| compound | symmetry | theory | lowest optical phonon at the zone centre (negative if imaginary) [cm⁻¹] |
|---|---|---|---|
| Fe6Al3VSi2 | Cmmm | PET-OMat-S (machine-learned potential) | 182.3 |